Calculated properties

When Ag3GeF7 [R3m, No. 160] (+3% [11-20] uniaxial strain) is calculated with r2SCAN (remark: doubtful), the direction-averaged hole mass mh (harmonic mean) is 6.253 m₀.
We ran r2SCAN on MgZn3Hg2S2Se4 [Cm, No. 8] and found that its direction-averaged hole mass mh (harmonic mean) is 0.296 m₀.
When Rb2BaCd2S4 [C2/m, No. 12] (at the lattice parameters of Cs2BaCd2S4) is calculated with r2SCAN (remark: doubtful), the direction-averaged hole mass mh (harmonic mean) is 1.320 m₀.
We ran vdW-DF2 on C6H2B2Cl2O4 [P-1, No. 2] (under an applied pressure of 6 GPa) (remark: doubtful) and found that its direction-averaged hole mass mh (harmonic mean) is 1.327 m₀.
When LaYO3 [Imma] (-2% biaxial strain in the (100) plane) is calculated with HLE16, the direction-averaged hole mass mh (harmonic mean) is 1.614 m₀.
We ran PBEsol on YInMn2O7 [Imma, No. 74] (remark: doubtful) and found that its direction-averaged hole mass mh (harmonic mean) is 2.085 m₀.
When Cs2Hg2Br2I3Cl [Pm, No. 6] (ε = +1.6% along [001], all other strain components zero) is calculated with PBEsol (remark: doubtful), the direction-averaged hole mass mh (harmonic mean) is 2.087 m₀.
We ran PBEsol on BaCaV2O7 [C2, No. 5] (remark: doubtful) and found that its direction-averaged hole mass mh (harmonic mean) is 3.930 m₀.
We ran PBEsol on Sc2S2Se [Immm, No. 71] ([001]–[100] shear strain: +3%) and found that its direction-averaged hole mass mh (harmonic mean) is 0.312 m₀, its strain energy per atom is 2.840 meV per atom and its shear stress σs is 1.377 GPa.
When Ga3Al2As2Sb3 [I-4m2, No. 119] is calculated with TASK, the direction-averaged hole mass mh (harmonic mean) is 0.161 m₀.
When C20H17ClN2O4 [P1] is calculated with MGGAC (remark: doubtful), the direction-averaged hole mass mh (harmonic mean) is 7.469 m₀.
When Ga2Se2Te [I4_1md, No. 109] (+1.5% (001) biaxial strain, out-of-plane dimension fixed) is calculated with PBEsol, the direction-averaged hole mass mh (harmonic mean) is 0.403 m₀, the strain energy per atom is 2.180 meV per atom and the mean in-plane stress (negative in compression) is 0.924 GPa.
We ran HLE16 on SiP2O6F2 [P-3, No. 147] (-1.5% (0001) biaxial strain) (remark: doubtful) and found that its direction-averaged hole mass mh (harmonic mean) is 3.517 m₀.
We ran SCAN on PbAg2GeO4 [I222, No. 23] (under an applied pressure of 16 GPa) and found that its direction-averaged hole mass mh (harmonic mean) is 0.781 m₀.
We ran r²SCAN+D3(BJ) on C2Br6Zn [P21/c] (at 2 GPa) and found that its direction-averaged hole mass mh (harmonic mean) is 1.049 m₀.
We ran r2SCAN on Sc3Y2Ga2N7 [R3m, No. 160] (under an applied pressure of 3 GPa) and found that its direction-averaged hole mass mh (harmonic mean) is 0.602 m₀.
We ran SOGGA on C10H10Br6IN2P [C2/m, No. 12] (remark: doubtful) and found that its direction-averaged hole mass mh (harmonic mean) is 1.320 m₀.
When C18H14O2Se2 [P-1, No. 2] (+1.5% (001) biaxial strain) is calculated with r²SCAN+D4, the direction-averaged hole mass mh (harmonic mean) is 1.309 m₀, the strain energy per atom is 0.256 meV per atom and the mean in-plane stress (negative in compression) is 0.235 GPa.
We ran PBEsol on Mg2V2O7 [P-1] (+0.5% uniaxial strain along [010]) (remark: doubtful) and found that its direction-averaged hole mass mh (harmonic mean) is 2.478 m₀.
We ran PBEsol on MgTe [F-43m] (at 1.5 GPa) and found that its direction-averaged hole mass mh (harmonic mean) is 0.405 m₀.
We ran PBEsol on ScInGaAlAs4 [Pm, No. 6] (under an applied pressure of 0.5 GPa) and found that its direction-averaged hole mass mh (harmonic mean) is 0.135 m₀.
When In2Al6P5As3 [P3m1, No. 156] is calculated with r2SCAN, the direction-averaged hole mass mh (harmonic mean) is 0.331 m₀.
When C2F6Zn [P21/c] (at 2 GPa) is calculated with r²SCAN+rVV10 (remark: doubtful), the direction-averaged hole mass mh (harmonic mean) is 3.321 m₀.
We ran rSCAN on RbBrCl2 [R-3m] (+2% biaxial strain in the (0001) plane, other dimensions held) (remark: doubtful) and found that its direction-averaged hole mass mh (harmonic mean) is 2.468 m₀.
We ran r²SCAN+rVV10 on urea (CH4N2O) (under an applied pressure of 6 GPa) and found that its direction-averaged hole mass mh (harmonic mean) is 4.055 m₀.
We ran r2SCAN on K2TlNbO4 [I-42m, No. 121] (remark: doubtful) and found that its direction-averaged hole mass mh (harmonic mean) is 1.616 m₀.
When ilmenite ZnSnO3 (+1% [0001] uniaxial strain) is calculated with PBEsol, the direction-averaged hole mass mh (harmonic mean) is 2.432 m₀, the strain energy per atom is 0.508 meV per atom and the σ (uniaxial, tension positive) is 1.669 GPa.
We ran r2SCAN on 6H-Ba4Ta2O9 [P6_3/m, No. 176] (under an applied pressure of 8 GPa) and found that its direction-averaged hole mass mh (harmonic mean) is 2.269 m₀.
We ran PBEsol on Cd3STe2 [Imm2, No. 44] (-2% (001) biaxial strain) (remark: doubtful) and found that its direction-averaged hole mass mh (harmonic mean) is 0.141 m₀.
When C4H12Br4FeP [F-43m, No. 216] (under an applied pressure of 2 GPa) is calculated with HSE06+D3, the direction-averaged hole mass mh (harmonic mean) is 0.885 m₀ and the largest on-site spin moment is 3.930 μ_B.
When CsNbO3 [R3m, No. 160] is calculated with r2SCAN (remark: doubtful), the direction-averaged hole mass mh (harmonic mean) is 2.382 m₀.
We ran AK13 on ordered In0.5Al0.5As [P3m1, No. 156] and found that its direction-averaged hole mass mh (harmonic mean) is 0.293 m₀.